crystal & space group & functional & result \\
\hline
Sc3RuRh2Si3 (scandium ruthenium rhodium silicide) & Amm2 & DFT-r2SCAN & mean Bader charge (Sc) 1.59 e; mean Bader charge (Ru) -0.94 e; mean Bader charge (Rh) -1.06 e; mean Bader charge (Si) -0.57 e \\
Ba4Pd3In & Pmm2 & DFT-r2SCAN & mean Bader charge (Ba) 1.13 e; mean Bader charge (Pd) -1.24 e; mean Bader charge (In) -0.80 e \\
C14H14B2N2O12Pt & P-1 & r2SCAN+rVV10 & mean Bader charge (N) -1.38 e; mean Bader charge (H) 0.34 e; mean Bader charge (Pt) 0.94 e; mean Bader charge (B) 2.31 e; mean Bader charge (C) 0.55 e; mean Bader charge (O) -1.27 e \\
Cs8O3Br2 & C2/m & r2SCAN+rVV10 & mean Bader charge (Cs) 0.76 e; mean Bader charge (O) -1.45 e; mean Bader charge (Br) -0.85 e \\
HfCoP (hafnium cobalt phosphide) & P21/m & DFT-r2SCAN & mean Bader charge (Hf) 1.64 e; mean Bader charge (Co) -0.25 e; mean Bader charge (P) -1.39 e \\
intermetallic Y8RhIn3 & P63mc & DFT-r2SCAN & mean Bader charge (Y) 1.34 e; mean Bader charge (Rh) -3.37 e; mean Bader charge (In) -2.44 e \\
K2SrNb6F18 (potassium strontium niobium fluoride) & R-3 & DFT-r2SCAN & mean Bader charge (K) 0.93 e; mean Bader charge (Sr) 1.74 e; mean Bader charge (Nb) 1.67 e; mean Bader charge (F) -0.76 e \\
BeSe & P63/mmc & DFT-r2SCAN & mean Bader charge (Be) 1.63 e; mean Bader charge (Se) -1.63 e \\
Ag2ZnScF7 & Imm2 & DFT-r2SCAN & mean Bader charge (Ag) 0.81 e; mean Bader charge (Zn) 1.54 e; mean Bader charge (Sc) 2.25 e; mean Bader charge (F) -0.77 e \\
intermetallic MgCu2Ga & Fm-3m & DFT-r2SCAN & mean Bader charge (Mg) 1.60 e; mean Bader charge (Cu) -0.65 e; mean Bader charge (Ga) -0.30 e \\
BaCuGe (barium copper germanide) & P-6m2 & DFT-r2SCAN & mean Bader charge (Ba) 1.24 e; mean Bader charge (Cu) -0.37 e; mean Bader charge (Ge) -0.87 e \\
GdAg3Br6 & C2 & r2SCAN+rVV10 & mean Bader charge (Ag) 0.52 e; mean Bader charge (Gd) 2.01 e; mean Bader charge (Br) -0.60 e \\
intermetallic Sc3Sn2 & P4/mbm & DFT-r2SCAN & mean Bader charge (Sc) 1.30 e; mean Bader charge (Sn) -1.95 e \\
ScRuRh2B (scandium ruthenium rhodium boride) & P4/mmm & DFT-r2SCAN & mean Bader charge (Sc) 1.67 e; mean Bader charge (Ru) -0.41 e; mean Bader charge (Rh) -0.58 e; mean Bader charge (B) -0.10 e \\
intermetallic Nb2NiRh2 & C2/m & DFT-r2SCAN & mean Bader charge (Nb) 1.11 e; mean Bader charge (Ni) -0.40 e; mean Bader charge (Rh) -0.91 e \\
UMo5O16 (uranium molybdenum oxide) & P2 & r2SCAN+U & mean Bader charge (U) 2.94 e; mean Bader charge (Mo) 2.76 e; mean Bader charge (O) -1.05 e \\
Ca2CuFeO3Se & P4/nmm & DFT-r2SCAN & mean Bader charge (Ca) 1.57 e; mean Bader charge (Cu) 0.34 e; mean Bader charge (Fe) 1.72 e; mean Bader charge (O) -1.37 e; mean Bader charge (Se) -1.08 e \\
Y8Ge5P & I-4 & DFT-r2SCAN & mean Bader charge (Y) 1.60 e; mean Bader charge (Ge) -2.16 e; mean Bader charge (P) -2.03 e \\
Tl2Sr2US6 (thallium strontium uranium sulfide) & C2/m & r2SCAN+rVV10 & mean Bader charge (Tl) 0.62 e; mean Bader charge (Sr) 1.53 e; mean Bader charge (U) 2.18 e; mean Bader charge (S) -1.08 e \\
Ba3ScPu2O9 (barium scandium plutonium oxide) & P3m1 & r2SCAN+U & mean Bader charge (Ba) 1.59 e; mean Bader charge (Sc) 2.10 e; mean Bader charge (Pu) 2.47 e; mean Bader charge (O) -1.31 e \\
CaY5As6 (calcium yttrium arsenide) & C2/m & r2SCAN+rVV10 & mean Bader charge (Ca) 1.42 e; mean Bader charge (Y) 1.82 e; mean Bader charge (As) -1.75 e \\
Ni2AsP & P21/c & DFT-r2SCAN & mean Bader charge (Ni) 0.18 e; mean Bader charge (As) -0.11 e; mean Bader charge (P) -0.25 e \\
V4GeC2 & R-3m & DFT-r2SCAN & mean Bader charge (V) 1.08 e; mean Bader charge (Ge) -0.72 e; mean Bader charge (C) -1.79 e \\
Li4Pd2TlGe (lithium palladium thallium germanide) & P-4m2 & DFT-r2SCAN & mean Bader charge (Li) 0.85 e; mean Bader charge (Pd) -1.11 e; mean Bader charge (Tl) -0.67 e; mean Bader charge (Ge) -0.53 e \\
YZrB4 & P6/mmm & DFT-r2SCAN & mean Bader charge (Y) 1.53 e; mean Bader charge (Zr) 1.73 e; mean Bader charge (B) -0.82 e \\
Hf3Pd2Al7 & R-3m & DFT-r2SCAN & mean Bader charge (Hf) 1.19 e; mean Bader charge (Pd) -2.67 e; mean Bader charge (Al) 0.25 e \\
SrBeAs2 & Fmm2 & DFT-r2SCAN & mean Bader charge (Sr) 1.41 e; mean Bader charge (Be) 1.56 e; mean Bader charge (As) -1.48 e \\
C8H12Cu2O8P2 & P21/c & r2SCAN+rVV10 & mean Bader charge (Cu) 1.27 e; mean Bader charge (H) 0.26 e; mean Bader charge (C) -0.20 e; mean Bader charge (P) 3.64 e; mean Bader charge (O) -1.42 e \\
PbMgCdO4 & Imma & DFT-r2SCAN & mean Bader charge (Pb) 2.08 e; mean Bader charge (Mg) 1.76 e; mean Bader charge (Cd) 1.27 e; mean Bader charge (O) -1.28 e \\
intermetallic Ti3Ni2Ir2 & C2/m & DFT-r2SCAN & mean Bader charge (Ti) 1.43 e; mean Bader charge (Ni) -0.63 e; mean Bader charge (Ir) -1.52 e \\
Ti2Fe2Ir2ZnAl & P-4m2 & DFT-r2SCAN & mean Bader charge (Ti) 1.48 e; mean Bader charge (Fe) -0.30 e; mean Bader charge (Ir) -2.29 e; mean Bader charge (Zn) 0.22 e; mean Bader charge (Al) 2.01 e \\
SrLaSe2 (strontium lanthanum selenide) & P4/mmm & r2SCAN+rVV10 & mean Bader charge (Sr) 1.44 e; mean Bader charge (La) 1.60 e; mean Bader charge (Se) -1.52 e \\